Calculated properties

According to RPBE//rev-vdW-DF2, cyclo[CCHCH2CHCCHCH2CH] adsorbed on Pt(111) (remark: the same calculation in rev-vdW-DF2 missed its lab check) has an E$_{f}$ (vs. CH$_{4}$(g), H$_{2}$(g)) of 10.38 eV. At the r2SCAN level, As on N's site next to P on N's site in wurtzite GaN [P63mc] (in its lowest form at each charge) (remark: not checked against measurements) shows a (+/0) CTL above the VBM of 0.69 eV, a pressure dependence of the (+1/0) level above E$_{V}$, d(E$_{T}$ − E$_{V}$)/dP of 5 meV/GPa and a rate of change with pressure of E$_{C}$ − E$_{T}$ for the (+1/0) level of 31 meV/GPa. At the r²SCAN+rVV10 level, the etch step (*N)2SiF2 + HCl(g) → (*N)SiClF2 + *NH (HCl breaking the Si-N back bond; once the site has reacted with 1 HF; the site also has a dative bond to *NH2) on β-Si$_{3}$N$_{4}$(0001) terminated with 6.0 NH$_{2}$/nm² and 6.0 NH/nm² (surface unit cell of 1.50 nm²) (remark: not checked against measurements) shows a product energy with respect to the separated reactants of 0.11 eV. According to LAK + Landauer transport, the F-doped Σ3 (112)[1$\bar{1}$0] symmetric tilt grain boundary of fcc Al (sitting substitutionally on Al positions, solute excess counted as 5.12 solute atoms per nm²) (remark: the same calculation in r2SCAN missed its lab check on pure metals' clean boundaries; the solute changed the boundary's structure; may not be converged) has a ΔRA relative to the clean boundary of 0.392 fΩ m², a RA of 0.743 fΩ m², a mean probability of electron backscattering at the interface of 50.7 % and a ballistic Landauer conductance per unit area of 0.6825 ×10¹⁵ S/m². According to HSE06 on r²SCAN+rVV10 geometries, HfO$_{2}$:Y (Pca2₁, 6.25% cation-site substitution, 1.56% of O sites vacant for charge balance) (biaxially strained (-1%) (111) film, single Hf$_{30}$Y$_{2}$O$_{63}$ SQS, coherent polarization reversal, O-crossing path through Pbcm (cation planes traversed)) (remark: not checked against measurements) has a polarization reversal barrier of 185.3 meV per formula unit. At the PBEsol level, diffusion of the pair of substitutional Zn and a vacancy on Si sites along the (011) twin boundary in C54 TiSi2 (axis convention a < b < c (shortest to longest)) (remark: not checked against measurements) shows an E$_{seg}$ relative to the same defect in bulk TiSi$_{2}$ (negative = bound) of -0.54 eV. At the DD-RSH-CAM level, As$_{Ga}$ in ordered Ga$_{0.5}$Al$_{0.5}$Sb [P$\bar{4}$m2] (alloy with an ordered atomic arrangement) (remark: a charge may not be stable; spin-orbit coupling matters here, and is left out) shows a (2+/+) CTL above the VBM of 0.17 eV and a (2+/+) CTL below the CBM of 1.00 eV. At the PBEsol level, the band of the bend of CH bonded to two C and Rh (mixed with the C-C stretch of CH bonded to two C and Rh; the 4th highest in wavenumber of 6 such; one mode per cell) at the reacting site after the step RuCp2 → Ru(C5H5)* + C5H5* on pristine Rh(111) (1.0 nm² supercell) (remark: such values missed their lab check in r2SCAN+rVV10; the product may have lower forms) shows a harmonic frequency of 937 cm^-1. According to ωB97M-V/C-PCM//B3LYP-D4, the Si–N bond-breaking reaction of Si(NHSiH$_{3}$)$_{2}$F-NHSiH$_{3}$ (a cluster representing silicon nitride) with HF and H$_{3}$PO$_{4}$ in water (3 more waters included explicitly, 1 mol dm⁻³ etchant with its components already associated, proceeds associatively, not by the lowest path found) (remark: this method missed its lab check; ωB97M-V's Si-N barriers are far below those from measured etch rates) has a free energy of activation ΔG$_{act}$ (25 °C, max. rise from reactants or any prior minimum) of 49.8 kJ/mol. According to optB88-vdW//rev-vdW-DF2, H$_{2}$* → 2 H* on Al/Ir-terminated IrAl(110) at 4.9 I nm⁻² precoverage (1.02 nm² surface supercell) (remark: the same calculation in rev-vdW-DF2 missed its lab check on clean surfaces' barriers; it may split as it lands) has a barrier height from the adsorbed reactant to the transition state of 1.16 eV. At the r2SCAN level, an O atom (bonded to 3 In and 1 Zn; 2.67 Å from the defect) at an O vacancy with one H 2.0 Å away (charge -1; as H on metal; the missing O was bonded to 1 In and 3 Zn; the metals nearest to the vacant site are In at 1.6 Å, Zn at 1.9 Å, Zn at 2.1 Å, Zn at 2.6 Å and Zn at 3.3 Å) in amorphous InZnO_x (In/Zn = 1/1) (remark: such values missed their lab check; a learned potential made the glass; it may ionize in a larger cell; metals trap two of the electrons, and in HSE06 such forms are almost never as stable as charge +1) shows a nuclear quadrupole coupling constant C_Q of ¹⁷O of -2.85 MHz and an electric-field-gradient (EFG) asymmetry η of 0.76. At the rev-vdW-DF2 level, an ordered monolayer of the carboxylic acid C7H6O2 (R-COOH → RCOO* + ½ H2, R = phenyl) on clean iridium (111) surface (coverage 3.93 molecules nm⁻², 2 per surface cell) (remark: not checked against measurements; a thicker slab probably binds a little more strongly) shows a per-molecule reaction energy ΔE$_{r}$ (from the uncoated surface and gaseous reactant, ΔE$_{r}$ < 0 favorable) of -1.14 eV and a reaction energy per unit area relative to the uncoated surface and gas-phase molecules (negative = favorable) of -4.5 eV/nm². According to r2SCAN, an As vacancy near the interface of Al2O3 on cation-terminated In0.5Ga0.5As(001) (4.9 Å into the In0.5Ga0.5As from interface 1, the upper cation-terminated (001) face of In0.5Ga0.5As against Al2O3, at a site bonded to 2 Ga + 2 In) (remark: one site in one model; includes a wider rearrangement of the stack; not converged with the cell's size; the same calculation in HSE06 missed its lab check) has a U_eff = E(q+1) + E(q−1) − 2E(q) at q = +2 of -0.48 eV, a U_eff = E(q+1) + E(q−1) − 2E(q) at q = +1 of 1.27 eV, a U_eff = E(q+1) + E(q−1) − 2E(q) at q = 0 of -0.09 eV and a U_eff = E(q+1) + E(q−1) − 2E(q) at q = -1 of 0.42 eV. According to PBEsol on HSE06 geometries, a H$_{i}$-Ca$_{Al}$ pair in alpha-Al$_{2}$O$_{3}$ [R$\bar{3}$c] (charge -1, spin 1/2, about C1 symmetry, nucleus: Al with 6 O at 1.84 to 1.98 Å and 1 H at 1.91 Å, 1.91 Å from the atom with the most spin) (remark: this charge is never the stable one) has a ²⁷Al quadrupolar coupling constant of -3.29 MHz and a spin-up minus spin-down electron count in the atom's Voronoi cell of 0.007 electrons. According to r²SCAN + T-matrix and Boltzmann transport, Sr$_{Si}$ in zinc-blende Ge$_{0.5}$Si$_{0.5}$ (ordered structure, neutral defect, Sr relaxed off-site, resembling an interstitial–vacancy pair, defect concentration 1×10²⁰ cm⁻³) (remark: this method missed its lab check; rough, as its electronic state depends on the k-points; the real, disordered material conducts heat much less well; rough, as an atom is too loosely held to be harmonic; sensitive to a small gap between the defect's levels) has a κ$_{lat}$(200 K) of 35.0 W m⁻¹ K⁻¹, a κ$_{lat}$(400 K) of 22.8 W m⁻¹ K⁻¹ and a κ$_{lat}$(600 K) of 18.3 W m⁻¹ K⁻¹. According to HSE06-D3(BJ)//r²SCAN+rVV10, the reaction O-H* + AlMe3 → O-AlMe2* + CH4 (first ligand exchange) on α-quartz SiO$_{2}$(0001) (9.7 geminal silanols nm⁻²) (surface cell area 1.44 nm²) (remark: r2SCAN+rVV10 missed its lab check on barriers) has a transition-state energy relative to the adsorbed state of 0.62 eV, a transition-state energy relative to the separated reactants of -0.39 eV, an E$_{a}$,rev (from adsorbed products) of 1.80 eV and an energetic span of the reaction path, desorption included (largest rise from any state to a later one) of 0.62 eV. According to ωB97M-V//ωB97X-D3(BJ), the abstraction W(CH$_{3}$)$_{6}$(g) + O(g) → W(CH$_{2}$)(CH$_{3}$)$_{5}$(g) + OH(g) (remark: this method missed its lab check on transition metals' reaction enthalpies; a species has a lower, rearranged form) has a ΔH$_{r}$(T = 298 K) of -24.4 kJ/mol, a molar Gibbs energy change on reaction at 100 °C and a pressure of 1 bar of -41.8 kJ/mol, a molar Gibbs energy change on reaction at 200 °C and a pressure of 1 bar of -46.3 kJ/mol, a molar Gibbs energy change on reaction at 300 °C and a pressure of 1 bar of -50.8 kJ/mol and a molar Gibbs energy change on reaction at 400 °C and a pressure of 1 bar of -55.3 kJ/mol. At the r2SCAN level, a Mg$_{Ga}$-As$_{Ga}$ pair in zinc-blende GaAs (charge +1, atom: As with 4 As at 2.44 to 2.49 Å, part of the defect) shows an As Bader charge q (ground state) of 0.07 e and a Δq$_{Bader}$(As) relative to the pristine bulk of 0.74 e. According to r²SCAN with half a core hole, an O atom (neighbours Ga at 1.81 Å (which has 4 O), Zn at 1.93 Å (4 O), Zn at 1.95 Å (4 O)) in InGaZnO$_{4}$ in a low-density amorphous state at 5.24 g/cm³ (defect-free, melt-quenched sample 5, broadened by 1 eV, energy scale aligned to the experimental peak of ZnO) (remark: not checked against measurements; a learned potential made the glass) has a maximum cross-section σ$_{max}$ of the 1st of 3 O K-edge absorption peaks of 0.65 Mb, an O K-edge XANES peak height (absolute cross section, 2nd of 3 peaks) of 1.01 Mb and a photoabsorption cross-section σ at the 3rd of 3 O K-edge peaks of 1.14 Mb. According to LAK on r²SCAN geometries, an O atom (bonded to 4 Zn; to 5 Zn without the defect; 2.79 Å from the defect) at an O vacancy (charge +2; the missing O was bonded to 1 Ga and 3 Zn; nearest metals Zn at 2.0 Å, Zn at 2.1 Å, Zn at 2.1 Å, Ga at 2.5 Å and Zn at 3.2 Å) in amorphous phase of In-Ga-Zn-O with 1:3:6 cation stoichiometry (remark: such values missed their lab check; a learned potential made the glass) has a nuclear quadrupole coupling constant C_Q of ¹⁷O of 3.23 MHz. According to HISS, N on O's site next to a vacancy of O in monoclinic HfO2 [P21/c] (on the O site with 4 Hf neighbours at a mean 2.20 Å and the O site with 4 Hf neighbours at a mean 2.20 Å, net spin 1 μB at charge 0 and 0 μB at charge -1, in a metastable form at charge 0) (remark: this method missed its lab check) has a (0/−) CTL above the VBM of 4.64 eV and a (0/−) CTL below the CBM of 1.94 eV. At the r2SCAN level, a Zn$_{Al}$-Si$_{Al}$ pair in w-AlN (q = 0) (remark: such values missed their lab check) shows a N 1s E$_{B}$(defective) − E$_{B}$(pristine) in the initial-state picture for an atom 1.1 Å from the defect centre of 0.35 eV, a mean initial-state N 1s binding energy shift of 2 atoms at 2.4 Å from the defect centre, relative to the pristine crystal of 0.79 eV, a N 1s E$_{B}$(defective) − E$_{B}$(pristine) in the initial-state picture for an atom 2.5 Å from the defect centre of -0.48 eV, a N 1s E$_{B}$(defective) − E$_{B}$(pristine) in the initial-state picture for an atom 2.6 Å from the defect centre of -0.38 eV, a N 1s E$_{B}$(defective) − E$_{B}$(pristine) in the initial-state picture for an atom 3.2 Å from the defect centre of 0.76 eV and a N 1s E$_{B}$(defective) − E$_{B}$(pristine) in the initial-state picture for an atom 3.4 Å from the defect centre of -0.47 eV. At the r²SCAN ΔSCF level, a Zn atom (neighbours O at 1.94, 1.95 and 1.97 Å; H at 1.69 Å; nearest metal Zn at 2.88 Å; 1.69 Å from the defect) at an O vacancy holding one H (charge +1; as H on metal; the missing O was bonded to 2 In and 2 Zn; nearest metals Zn at 2.0 Å, In at 2.1 Å, Zn at 2.1 Å, In at 2.5 Å and Zn at 2.9 Å) in amorphous InZnO_x (In/Zn = 1/2) (remark: not checked against measurements; a learned potential made the glass; without the cell's charged background, about 0.2 eV higher per unit of positive charge) shows a Zn 2p core-level binding energy shift relative to the Zn average in the defect-free film of 0.24 eV. According to ωB97M-V/SMD//B3LYP-D4, HCl-mediated Sn–O bond scission in the SnO model cluster Sn(OH)-OSnOH in water (3 additional explicit water molecules, 1 M preassociated etchant, incoming ligand binds to the metal first) (remark: this method missed its lab check; the change with temperature is unreliable; rough, as its top isn't a saddle; the metal has fewer neighbors than in many solids, so may react far more easily than its film; the metal may hold too few waters; ωB97M-V's barriers on metals are below measured ones; forms with a further bridge, which can be much lower, were left out) has a free energy of activation ΔG$_{act}$ (80 °C, max. rise from reactants or any prior minimum) of 21.2 kJ/mol and a log10 of the per-bond transition state theory rate in s⁻¹ at 80 °C with 1 M preformed etchant complex of 9.7. According to HISS, Ag$_{Sn}$ in cassiterite (SnO$_{2}$) (μ$_{tot}$(q = 0) = 1 μB, μ$_{tot}$(q = -1) = 2 μB) has a configuration coordinate displacement ΔQ for the 0/-1 transition of 1.58 amu^½ Å and a maximum atomic displacement between charge states 0 and -1 of 0.12 Å. At the HSE06 level, Pd$_{i}$ in B3 AlP (remark: a lower state may be missing; less sure for a partly filled d or f shell; this method missed its lab check) shows a (+/0) CTL above the VBM of 0.17 eV and a (+/0) CTL below the CBM of 2.11 eV. At the G0W0@ωB97X-D3(BJ)//ωB97X-D3(BJ) level, gaseous FeI2 (name: iron diiodide) (remark: not checked against measurements) shows a BE of occupied level 7 (levels counted from the highest, degeneracies grouped) of 11.7 eV, a BE of occupied level 8 (levels counted from the highest, degeneracies grouped) of 12.2 eV, a BE of occupied level 9 (levels counted from the highest, degeneracies grouped) of 13.1 eV, a BE of occupied level 10 (levels counted from the highest, degeneracies grouped) of 14.1 eV, a BE of occupied level 11 (levels counted from the highest, degeneracies grouped) of 14.6 eV and a BE of occupied level 12 (levels counted from the highest, degeneracies grouped) of 14.8 eV. According to r²SCAN+rVV10//rev-vdW-DF2, the reaction Ru(Me-amd)2(CO)2* → Ru(CH3NC(CH3)NCH2)(Me-amd)(CO)2* + H* on Ru(0001) precovered with 13.2 Al per nm² (1.59 nm² cell, Me-amd: N,N'-dimethylacetamidinate) (remark: the same calculation in rev-vdW-DF2 missed its lab check on clean surfaces' barriers; the barrier may be too high, as the path starts above the reactants' lowest state; the surface itself rearranges; the layer rearranges into a higher form than its reference, and a lower one may exist; the search may have missed a lower arrangement of the layer; the clean surface was searched harder than the layer; it binds differently on the clean surface) has a change in transition-state energy from the clean surface, with both energies relative to the gas of 4.65 eV. At the ωB97M-V//ωB97X-D3(BJ) level, gaseous Ti(OMe)4(NHMe2) (name: (dimethylamine)tetramethoxotitanium) (remark: DFT may falsely share the charge between the ion's pieces) shows a cation ΔE$_{relax}$ (neutral geometry → loosely bound fragments) of -1.54 eV. According to r²SCAN on r²SCAN+rVV10 geometries, a surface Si atom (bonded to 3 Si, and to C of the adsorbate; 0.3 Å above the adsorbate-free surface's top heavy atom) beside reacted AlMe2Cl (split into CH3AlCl (on Si) and CH3 (on Si)) on Si(111)-2×2 with adatoms plus rest atoms, clean (θ = 0.65 nm⁻²) (remark: the real surface's full reconstruction is left out; other products may be lower) has a ground-state q$_{Bader}$(Si) of 0.81 e and a net Bader charge of the core-ionized silicon atom, core-hole charge included of -0.36 e. At the binary-encounter-Bethe (BEB) theory on G0W0 levels//ωB97X-D3(BJ) level, gaseous AlH3(OH2) (name: aquatrihydridoaluminium) (remark: this method missed its lab check) shows a σ$_{max}$ (total electron-impact ionization) of 7.07 Å². According to rev-vdW-DF2//r²SCAN+rVV10, the reaction 1/2 Br2(g) → Br(surface) on Br-covered ZrN(100) at a coverage of 1.2 Br atoms/nm², starting from the clean surface (surface unit cell of 0.84 nm²) (remark: not checked against measurements) has an average ΔE of reaction over the coverage range from zero to the present coverage of -2.84 eV.